Relaxed structures from a DFT study of these cases:
- an O vacancy with added 2 F near the interface of Al2O3 on Ge(001)
- an O vacancy near the interface of Al2O3 on Ge(001)

They can include metastable forms and reference structures, such as a clean host or a free molecule. Learned potentials proposed many of the starting structures, and made any amorphous part.

A periodic cell (Al52F2Ge96H4O89), relaxed in r2SCAN:
243
Lattice="11.3521 0 0 0 11.3521 0 0.9681 0.4424 29.8057" pbc="T T T"
O 8.518 8.747 0.083
Ge 5.022 10.569 0.415
Ge 2.064 1.957 0.52
Ge 4.399 4.229 0.478
Ge 7.478 1.42 0.684
Ge 10.596 4.874 0.725
Ge 1.076 6.536 0.811
Ge 7.461 7.441 0.832
Ge 9.877 9.706 0.876
Ge 3.359 0.316 1.884
Ge 5.977 2.932 1.911
Ge 0.3 3.032 1.913
Ge 3.081 5.737 1.951
Ge 5.832 8.797 1.973
Ge 8.853 5.849 2.096
Ge 0.242 8.467 2.067
Ge 8.774 0.063 2.185
Ge 1.762 10.115 3.207
Ge 4.471 7.251 3.327
Ge 10.288 1.55 3.379
Ge 7.345 4.404 3.361
Ge 4.642 1.59 3.494
Ge 1.766 4.301 3.459
Ge 7.338 9.997 3.535
Ge 10.194 7.224 3.617
Ge 0.368 0.125 4.76
Ge 8.807 2.97 4.774
Ge 5.941 5.848 4.769
Ge 3.088 8.678 4.755
Ge 5.988 0.126 4.905
Ge 3.168 2.94 4.898
Ge 0.323 5.74 4.865
Ge 8.777 8.642 4.963
Ge 4.571 4.421 6.246
Ge 10.224 4.351 6.246
Ge 1.707 7.237 6.232
Ge 4.525 10.044 6.234
Ge 10.264 10.097 6.241
Ge 1.738 1.505 6.266
Ge 7.427 1.558 6.267
Ge 7.352 7.192 6.29
Ge 8.852 0.144 7.679
Ge 0.286 2.928 7.651
Ge 5.988 2.986 7.66
Ge 3.142 5.827 7.655
Ge 8.814 5.777 7.661
Ge 0.284 8.637 7.661
Ge 5.946 8.644 7.666
Ge 3.143 11.446 7.677
Ge 1.715 4.366 9.05
Ge 4.567 1.534 9.074
Ge 10.25 1.544 9.115
Ge 7.423 4.372 9.087
Ge 4.549 7.235 9.084
Ge 10.214 7.208 9.096
Ge 1.711 10.046 9.071
Ge 7.4 10.058 9.073
Ge 3.105 2.922 10.485
Ge 8.814 2.948 10.516
Ge 6.002 5.819 10.451
Ge 11.658 5.77 10.489
Ge 3.112 8.636 10.478
Ge 8.796 8.636 10.521
Ge 6.013 11.501 10.503
Ge 11.676 11.466 10.495
Ge 4.575 4.376 11.796
Ge 10.271 4.319 11.928
Ge 1.701 7.227 11.897
Ge 7.362 7.2 11.948
Ge 4.538 10.067 11.854
Ge 10.238 10.089 11.891
Ge 1.706 1.506 11.981
Ge 7.43 1.544 11.975
Ge 3.198 5.787 13.203
Ge 5.95 3.034 13.287
Ge 8.838 5.74 13.299
Ge 5.884 8.663 13.305
Ge 11.638 8.669 13.293
Ge 11.582 2.845 13.445
Ge 3.178 11.437 13.367
Ge 8.93 11.521 13.382
Ge 1.807 4.36 14.599
Ge 7.367 10.084 14.604
Ge 4.681 1.488 14.732
Ge 4.501 7.17 14.745
Ge 10.167 7.263 14.669
Ge 7.462 4.311 14.767
Ge 1.723 10.033 14.777
Ge 10.112 1.633 15.098
F 10.346 10.001 15.466
Ge 11.758 5.884 15.83
Ge 6.477 0.488 15.993
Ge 6.29 6.052 15.994
Ge 8.583 8.584 16.042
Ge 3.264 3 16.053
Ge 2.808 8.321 16.135
Ge 11.483 11.201 16.269
Ge 7.946 2.483 16.382
O 7.447 7.257 16.684
O 1.465 7.086 16.824
H 11.092 5.151 17.009
F 1.776 2.225 17.143
O 6.406 3.158 17.392
H 5.956 11.524 17.383
O 3.56 9.112 17.465
O 9.028 9.426 17.471
O 3.664 3.653 17.639
O 5.78 5.863 17.725
O 11.63 10.825 17.953
O 8.726 2.335 18.067
O 6.44 9.159 18.236
Al 5.293 4.259 18.429
Al 1.849 3.306 18.613
Al 0.983 6.774 18.594
Al 6.574 7.354 18.556
Al 4.745 9.171 18.705
O 1.76 5.158 18.818
Al 7.058 2.413 18.987
O 11.425 3.13 19.013
Al 8.291 9.346 19.049
O 5.772 1.292 19.229
O 10.743 6.208 19.342
O 1.266 8.312 19.253
O 8.092 7.554 19.449
Al 11.659 9.754 19.375
Al 9.877 2.242 19.54
O 5.025 7.676 19.594
O 6.63 3.957 19.756
O 4.393 4.799 19.856
O 10.032 9.156 19.882
O 4.425 10.411 19.924
Al 11.163 4.606 20.099
O 7.678 10.66 20.076
O 2.512 3.058 20.232
Al 5.996 11.302 20.229
O 8.108 1.886 20.353
Al 2.744 4.976 20.377
Al 9.767 7.43 20.351
O 10.264 0.709 20.54
O 9.751 3.743 20.716
O 1.335 10.719 20.66
Al 3.068 10.489 21.085
Al 5.637 4.432 21.164
O 2.98 6.592 21.154
O 1.068 4.999 21.292
Al 4.546 7.521 21.303
Al 8.544 11.666 21.351
Al 11.612 0.451 21.648
Al 8.384 3.112 21.62
O 5.662 6.131 21.723
O 11.157 7.381 21.735
O 8.774 6.964 21.845
Al 2.718 2.409 21.875
Al 1.398 6.649 21.949
O 3.422 0.665 22.021
O 3.496 9.018 22.015
O 6.23 11.525 22.007
O 4.564 3.304 22.076
O 6.226 8.519 22.122
O 0.953 1.914 22.315
Al 7.073 6.988 22.3
O 7.248 4.204 22.363
O 8.804 1.665 22.585
O 8.487 10.343 22.686
Al 4.877 0.605 23.077
Al 10.037 7.105 23.077
Al 6.742 9.884 23.12
O 11.259 10.897 23.153
O 2.563 3.264 23.499
O 1.69 6.738 23.617
Al 4.285 3.466 23.825
Al 3.833 9.076 23.77
O 5.092 10.384 23.889
O 7.384 6.443 23.971
Al 9.746 10.255 23.983
Al 0.886 2.699 24.054
Al 7.101 4.587 24.12
O 9.991 8.461 24.191
O 4.81 1.834 24.328
Al 8.851 1.835 24.298
O 10.371 5.785 24.25
O 10.28 2.897 24.441
O 4.426 7.601 24.378
O 5.295 4.777 24.537
O 7.361 2.76 24.597
O 2.568 10.019 24.649
Al 1.032 10.917 24.562
Al 12.117 5.926 24.745
O 7.128 9.126 24.844
O 9.012 11.571 25.012
O 1.308 1.237 25.054
O 0.868 4.239 25.191
Al 9.921 4.401 25.41
Al 4.895 6.35 25.439
Al 7.637 7.476 25.384
O 11.202 10.074 25.59
O 8.143 4.714 25.695
Al 10.713 8.259 25.953
Al 5.159 1.474 26.069
O 12.005 6.975 26.166
O 6.565 11.737 26.2
Al 6.41 9.978 26.282
Al 7.289 3.243 26.354
O 9.039 7.641 26.422
Al 3.232 10.141 26.373
O 3.712 0.572 26.465
O 6.33 6.892 26.476
O 2.761 3.089 26.655
O 3.765 5.876 26.717
Al 2.116 1.436 26.764
O 5.634 2.989 26.836
Al 8.38 11.681 26.755
O 8.493 2.151 26.949
Al 0.911 3.834 26.967
O 2.75 8.5 26.968
O 4.869 9.596 26.966
O 10.447 4.053 27.062
O 1.684 10.967 27.232
Al 2.141 6.825 27.278
O 7.904 9.96 27.338
Al 11.255 10.576 27.445
O 11.932 2.162 27.496
Al 3.476 4.337 27.606
O 9.974 11.745 27.592
O 10.706 8.911 27.666
Al 10.135 2.276 27.78
O 1.782 5.077 27.875
Al 8.976 8.667 27.958
Al 6.392 6.823 28.283
Al 3.88 8.61 28.438
O 6.239 5.182 28.869
O 7.999 7.451 28.905
H 5.548 10.527 28.867
O 2.609 1.356 28.988
O 2.551 7.319 28.977
Al 2.13 11.036 29
O 5.247 7.788 29.079
H 10.977 5.044 29.16
O 11.766 10.796 29.312
O 3.96 3.764 29.364
O 9.621 2.6 29.451
O 3.293 9.916 29.46
O 7.325 0.742 29.657

A periodic cell (Al52F2Ge96H4O89), relaxed in r2SCAN:
243
Lattice="11.3521 0 0 0 11.3521 0 0.9681 0.4424 29.8057" pbc="T T T"
O 8.514 8.724 0.078
Ge 5.008 10.558 0.405
Ge 2.05 1.943 0.514
Ge 4.39 4.217 0.48
Ge 7.463 1.406 0.678
Ge 10.577 4.862 0.719
Ge 1.061 6.521 0.808
Ge 7.449 7.424 0.832
Ge 9.869 9.687 0.876
Ge 3.341 0.298 1.88
Ge 5.96 2.913 1.91
Ge 0.276 3.014 1.903
Ge 3.062 5.718 1.951
Ge 5.811 8.781 1.963
Ge 8.834 5.83 2.096
Ge 0.224 8.445 2.071
Ge 8.754 0.043 2.178
Ge 1.738 10.096 3.206
Ge 4.449 7.235 3.322
Ge 10.263 1.531 3.375
Ge 7.322 4.386 3.36
Ge 4.618 1.575 3.491
Ge 1.739 4.282 3.453
Ge 7.313 9.982 3.528
Ge 10.17 7.206 3.618
Ge 0.339 0.103 4.757
Ge 8.778 2.948 4.772
Ge 5.912 5.827 4.766
Ge 3.061 8.657 4.753
Ge 5.959 0.106 4.9
Ge 3.139 2.919 4.894
Ge 0.294 5.718 4.863
Ge 8.748 8.625 4.958
Ge 10.194 4.328 6.242
Ge 4.536 4.402 6.244
Ge 1.677 7.215 6.231
Ge 4.493 10.026 6.23
Ge 10.228 10.079 6.242
Ge 1.709 1.481 6.259
Ge 7.391 1.539 6.266
Ge 7.323 7.174 6.283
Ge 0.257 2.903 7.64
Ge 8.811 0.126 7.682
Ge 5.944 2.961 7.662
Ge 3.106 5.801 7.658
Ge 8.774 5.751 7.654
Ge 5.91 8.62 7.655
Ge 11.599 8.614 7.657
Ge 3.107 11.422 7.677
Ge 4.519 1.511 9.083
Ge 10.212 1.535 9.107
Ge 1.684 4.326 9.05
Ge 7.372 4.356 9.083
Ge 4.515 7.216 9.078
Ge 10.181 7.173 9.087
Ge 1.67 10.022 9.07
Ge 7.346 10.038 9.068
Ge 3.059 2.888 10.513
Ge 8.776 2.945 10.503
Ge 11.619 5.72 10.48
Ge 5.946 5.792 10.456
Ge 3.081 8.615 10.473
Ge 8.741 8.597 10.491
Ge 5.953 11.471 10.513
Ge 11.642 11.462 10.484
Ge 4.533 4.35 11.82
Ge 10.187 10.059 11.83
Ge 7.38 1.547 11.943
Ge 10.225 4.296 11.944
Ge 1.7 7.153 11.865
Ge 7.314 7.179 11.942
Ge 4.457 10.061 11.883
Ge 1.643 1.476 12.018
Ge 11.594 8.598 13.171
Ge 5.927 3.015 13.3
Ge 3.14 5.719 13.262
Ge 8.798 5.739 13.306
Ge 5.819 8.628 13.291
Ge 8.84 11.465 13.308
Ge 3.087 11.403 13.433
Ge 11.486 2.792 13.479
Ge 1.703 4.301 14.647
Ge 10.164 7.302 14.624
Ge 7.261 10.116 14.564
Ge 4.596 1.536 14.733
Ge 1.581 9.867 14.737
Ge 7.47 4.281 14.79
Ge 4.495 7.126 14.763
Ge 9.997 1.442 15.075
F 1.54 1.233 15.849
Ge 11.698 5.897 15.838
Ge 8.588 8.68 15.936
Ge 6.383 0.514 15.979
Ge 6.369 6.101 15.988
Ge 3.145 2.942 16.107
Ge 2.791 8.27 16.128
Ge 11.634 11.281 16.27
Ge 7.968 2.41 16.394
O 7.551 7.342 16.591
O 1.45 7.054 16.838
F 4.263 4.355 16.868
H 10.978 5.218 17.016
O 9.141 9.597 17.305
H 5.861 11.479 17.346
O 6.469 3.146 17.431
O 3.559 9.098 17.432
O 2.673 2.474 17.689
O 6.033 5.956 17.77
O 11.82 10.898 17.955
O 8.739 2.266 18.096
O 6.482 9.225 18.164
Al 5.489 4.372 18.368
Al 1.02 6.738 18.607
Al 6.67 7.465 18.559
Al 4.775 9.201 18.642
Al 1.698 3.257 18.82
O 1.798 5.116 18.809
Al 8.447 9.453 18.94
Al 7.075 2.403 19.012
O 11.324 3.149 19.076
O 5.799 1.286 19.256
O 10.754 6.231 19.349
O 1.336 8.282 19.265
Al 11.792 9.775 19.336
O 8.21 7.681 19.373
Al 9.831 2.232 19.604
O 5.098 7.726 19.566
O 4.406 4.706 19.724
O 6.709 3.984 19.764
O 10.139 9.221 19.781
O 4.463 10.403 19.905
O 7.75 10.666 20.043
Al 11.086 4.654 20.174
Al 6.047 11.27 20.204
Al 9.827 7.513 20.328
O 8.107 1.886 20.4
O 2.456 3.122 20.389
Al 2.784 4.97 20.364
O 10.273 0.718 20.587
O 1.385 10.73 20.666
O 9.721 3.757 20.802
Al 5.643 4.414 21.125
O 3.044 6.577 21.135
Al 3.12 10.502 21.077
O 1.044 5.082 21.278
Al 4.601 7.544 21.271
Al 8.546 11.653 21.385
O 5.697 6.121 21.639
Al 11.635 0.433 21.668
Al 8.366 3.097 21.683
O 11.186 7.469 21.723
O 8.805 6.981 21.799
Al 1.434 6.711 21.912
O 3.471 0.665 22.03
Al 2.736 2.398 21.953
O 3.525 9.016 22.002
O 6.281 11.487 21.991
O 4.565 3.341 22.084
O 6.248 8.486 22.115
Al 7.105 6.952 22.275
O 0.978 1.881 22.371
O 7.229 4.202 22.384
O 8.793 1.642 22.627
O 8.511 10.309 22.689
Al 4.932 0.586 23.071
Al 10.061 7.115 23.052
Al 6.769 9.845 23.124
O 11.281 10.87 23.163
O 2.592 3.242 23.564
O 1.704 6.763 23.59
Al 4.32 3.464 23.841
Al 3.847 9.066 23.764
O 5.121 10.364 23.878
O 7.414 6.433 23.951
Al 9.767 10.237 23.992
Al 0.898 2.681 24.092
Al 7.115 4.586 24.135
O 10.392 5.779 24.214
O 10 8.445 24.196
O 4.858 1.823 24.316
Al 8.867 1.822 24.339
O 4.439 7.593 24.378
O 10.298 2.883 24.456
O 7.38 2.764 24.607
O 5.314 4.78 24.554
O 2.59 10.014 24.647
Al 1.049 10.906 24.577
Al 12.139 5.928 24.712
O 7.144 9.101 24.845
O 9.03 11.545 25.023
O 1.313 1.221 25.088
O 0.868 4.246 25.195
Al 9.948 4.405 25.404
Al 4.899 6.349 25.449
Al 7.659 7.452 25.38
O 11.218 10.056 25.596
O 8.166 4.719 25.699
Al 10.724 8.243 25.954
Al 5.185 1.457 26.066
O 12.019 6.965 26.145
O 6.584 11.713 26.198
Al 6.426 9.954 26.284
Al 7.312 3.242 26.362
O 9.056 7.617 26.425
Al 3.248 10.136 26.373
O 3.728 0.569 26.462
O 6.344 6.877 26.472
O 2.761 3.089 26.672
O 3.765 5.874 26.723
Al 2.132 1.429 26.797
O 5.661 2.967 26.836
Al 8.395 11.656 26.763
O 8.518 2.131 26.924
Al 0.913 3.833 26.975
O 2.757 8.495 26.967
O 4.88 9.582 26.962
O 10.452 4.048 27.063
O 1.698 10.952 27.239
Al 2.139 6.824 27.276
O 7.919 9.936 27.34
O 11.938 2.161 27.514
Al 11.268 10.557 27.451
Al 3.464 4.343 27.622
O 9.986 11.728 27.603
O 10.72 8.89 27.669
Al 10.143 2.265 27.783
O 1.776 5.081 27.881
Al 8.989 8.642 27.964
Al 6.395 6.804 28.28
Al 3.881 8.595 28.441
O 6.227 5.165 28.866
O 8.001 7.427 28.902
H 5.54 10.52 28.853
O 2.618 1.337 28.973
O 2.543 7.317 28.977
Al 2.137 11.015 29.008
O 5.249 7.77 29.073
H 10.957 5.038 29.154
O 11.773 10.776 29.319
O 9.6 2.594 29.442
O 3.949 3.755 29.367
O 3.305 9.901 29.467
O 7.312 0.73 29.645

A periodic cell (Al52F2Ge96H4O89), relaxed in HSE06:
243
Lattice="11.3521 0 0 0 11.3521 0 0.9681 0.4424 29.8057" pbc="T T T"
O 8.524 8.719 0.076
Ge 4.998 10.545 0.429
Ge 2.046 1.944 0.52
Ge 4.379 4.221 0.484
Ge 7.449 1.407 0.671
Ge 10.583 4.862 0.734
Ge 1.061 6.529 0.809
Ge 7.456 7.43 0.822
Ge 9.869 9.688 0.865
Ge 3.332 0.295 1.889
Ge 5.954 2.915 1.911
Ge 0.286 3.019 1.921
Ge 3.06 5.724 1.956
Ge 5.823 8.779 1.977
Ge 8.831 5.834 2.097
Ge 0.222 8.452 2.072
Ge 8.758 0.051 2.168
Ge 1.737 10.097 3.211
Ge 4.453 7.236 3.329
Ge 10.266 1.533 3.378
Ge 7.32 4.386 3.36
Ge 4.615 1.577 3.494
Ge 1.744 4.29 3.464
Ge 7.323 9.99 3.531
Ge 10.17 7.21 3.618
Ge 0.338 0.102 4.762
Ge 8.778 2.949 4.771
Ge 5.913 5.827 4.771
Ge 3.062 8.659 4.755
Ge 5.961 0.11 4.902
Ge 3.142 2.923 4.9
Ge 0.294 5.724 4.867
Ge 8.752 8.63 4.962
Ge 10.194 4.33 6.243
Ge 1.679 7.217 6.235
Ge 4.496 10.028 6.231
Ge 10.231 10.081 6.249
Ge 1.71 1.482 6.262
Ge 7.394 1.542 6.27
Ge 4.54 4.403 6.251
Ge 7.325 7.176 6.284
Ge 0.258 2.905 7.642
Ge 8.812 0.126 7.686
Ge 5.947 2.962 7.668
Ge 3.107 5.802 7.662
Ge 8.776 5.753 7.655
Ge 0.25 8.614 7.663
Ge 5.911 8.622 7.657
Ge 3.11 11.424 7.678
Ge 4.522 1.512 9.087
Ge 10.213 1.537 9.11
Ge 1.686 4.326 9.054
Ge 7.376 4.358 9.087
Ge 4.516 7.217 9.082
Ge 10.183 7.172 9.091
Ge 1.674 10.023 9.073
Ge 7.348 10.037 9.072
Ge 3.06 2.887 10.517
Ge 8.778 2.946 10.508
Ge 11.62 5.719 10.485
Ge 5.95 5.794 10.46
Ge 3.082 8.615 10.478
Ge 8.742 8.595 10.496
Ge 5.955 11.471 10.517
Ge 11.646 11.464 10.485
Ge 4.537 4.349 11.821
Ge 10.191 10.059 11.83
Ge 7.382 1.547 11.947
Ge 1.701 7.152 11.87
Ge 4.46 10.06 11.887
Ge 1.646 1.476 12.022
Ge 10.229 4.294 11.951
Ge 7.317 7.177 11.95
Ge 11.593 8.597 13.175
Ge 5.928 3.014 13.305
Ge 3.142 5.717 13.262
Ge 8.8 5.735 13.315
Ge 5.821 8.626 13.296
Ge 8.847 11.466 13.306
Ge 3.089 11.401 13.437
Ge 11.487 2.788 13.485
Ge 1.704 4.301 14.649
Ge 10.162 7.303 14.632
Ge 7.268 10.119 14.56
Ge 4.594 1.536 14.736
Ge 1.588 9.863 14.741
Ge 7.468 4.279 14.799
Ge 4.494 7.122 14.765
Ge 9.999 1.437 15.08
F 1.551 1.227 15.846
Ge 11.708 5.905 15.844
Ge 8.58 8.677 15.944
Ge 6.392 0.52 15.974
Ge 6.366 6.099 15.999
Ge 3.144 2.945 16.114
Ge 2.797 8.266 16.136
Ge 11.646 11.283 16.267
Ge 7.974 2.414 16.401
O 7.534 7.35 16.587
O 1.466 7.052 16.837
F 4.271 4.339 16.876
H 10.991 5.236 17.033
O 9.132 9.589 17.309
H 5.871 11.461 17.335
O 6.482 3.154 17.439
O 3.575 9.085 17.433
O 2.648 2.484 17.685
O 6.04 5.955 17.779
O 11.811 10.887 17.945
O 8.746 2.273 18.095
O 6.484 9.226 18.181
Al 5.501 4.371 18.381
Al 1.016 6.734 18.607
Al 6.671 7.468 18.567
Al 4.778 9.199 18.649
Al 1.695 3.265 18.83
O 1.799 5.12 18.81
Al 8.451 9.447 18.945
Al 7.08 2.396 19.01
O 11.324 3.155 19.084
O 5.82 1.263 19.238
O 10.751 6.227 19.347
O 1.323 8.279 19.254
Al 11.79 9.773 19.33
O 8.213 7.677 19.374
Al 9.831 2.237 19.61
O 5.101 7.726 19.572
O 4.41 4.708 19.728
O 6.702 3.968 19.776
O 10.141 9.216 19.781
O 4.467 10.401 19.908
O 7.762 10.662 20.048
Al 11.083 4.655 20.174
Al 6.06 11.259 20.2
Al 9.828 7.51 20.329
O 8.114 1.882 20.396
O 2.461 3.13 20.393
Al 2.785 4.975 20.362
O 10.281 0.726 20.592
O 1.39 10.726 20.663
O 9.715 3.758 20.797
Al 5.64 4.415 21.131
O 3.039 6.58 21.135
Al 3.126 10.501 21.078
O 1.044 5.081 21.27
Al 4.601 7.544 21.274
Al 8.555 11.655 21.383
O 5.694 6.123 21.641
Al 11.645 0.433 21.666
Al 8.358 3.098 21.676
O 11.179 7.457 21.719
O 8.803 6.986 21.802
Al 1.428 6.704 21.909
O 3.476 0.666 22.025
Al 2.744 2.4 21.954
O 3.531 9.017 22.005
O 6.279 11.477 21.987
O 4.565 3.34 22.086
O 6.246 8.48 22.121
Al 7.103 6.949 22.277
O 0.991 1.876 22.372
O 7.229 4.21 22.376
O 8.789 1.647 22.62
O 8.513 10.311 22.685
Al 4.934 0.58 23.064
Al 10.06 7.113 23.051
Al 6.771 9.844 23.117
O 11.294 10.87 23.161
O 2.599 3.237 23.567
O 1.688 6.755 23.584
Al 4.326 3.456 23.841
Al 3.855 9.065 23.767
O 5.127 10.363 23.875
O 7.409 6.431 23.951
Al 9.776 10.236 23.977
Al 0.905 2.678 24.089
Al 7.112 4.587 24.128
O 10.388 5.78 24.215
O 10.006 8.447 24.189
O 4.86 1.814 24.31
Al 8.873 1.824 24.333
O 10.305 2.882 24.442
O 4.429 7.589 24.387
O 7.381 2.765 24.578
O 5.311 4.776 24.556
O 2.598 10.019 24.649
Al 1.055 10.907 24.579
Al 12.13 5.929 24.713
O 7.139 9.096 24.838
O 9.041 11.541 25.002
O 1.317 1.222 25.086
O 0.866 4.246 25.189
Al 9.947 4.396 25.392
Al 7.648 7.45 25.378
Al 4.892 6.344 25.453
O 11.223 10.053 25.59
O 8.166 4.708 25.683
Al 10.717 8.245 25.944
Al 5.191 1.448 26.06
O 12.019 6.975 26.138
O 6.592 11.707 26.178
Al 7.318 3.226 26.33
Al 6.423 9.953 26.271
O 9.048 7.617 26.414
Al 3.249 10.144 26.374
O 3.725 0.58 26.468
O 6.338 6.875 26.473
O 2.75 3.099 26.69
O 3.756 5.876 26.73
Al 8.404 11.645 26.731
Al 2.126 1.436 26.793
O 5.685 2.945 26.825
O 8.538 2.119 26.864
Al 0.902 3.835 26.967
O 2.757 8.505 26.971
O 4.878 9.594 26.953
O 10.446 4.047 27.051
O 1.694 10.961 27.232
Al 2.133 6.837 27.274
O 7.916 9.937 27.324
Al 11.264 10.556 27.44
O 11.928 2.164 27.501
Al 3.428 4.362 27.639
O 9.982 11.723 27.59
O 10.706 8.893 27.654
Al 10.136 2.26 27.764
O 1.753 5.095 27.875
Al 8.979 8.642 27.947
Al 6.383 6.811 28.281
Al 3.872 8.603 28.439
O 6.218 5.182 28.884
O 7.991 7.441 28.901
H 5.537 10.492 28.881
O 2.589 1.344 28.991
O 2.534 7.321 28.977
Al 2.128 11.021 28.998
O 5.239 7.779 29.066
H 10.964 5.022 29.17
O 11.768 10.764 29.305
O 9.557 2.587 29.408
O 3.934 3.763 29.377
O 3.296 9.911 29.459
O 7.285 0.728 29.681
